Computed values

[PBEsol] 24R-zinc sulfide, uniaxially strained by -1% along [0001]: hole mass (harmonic mean over directions) = 0.389 m_e, energy relative to the unstrained cell = 0.807 meV/atom, uniaxial stress, positive in tension = -1.186 GPa; vs experiment: unstrained ZnS (phase not stated): hole mass 0.57 m_e (weighted average)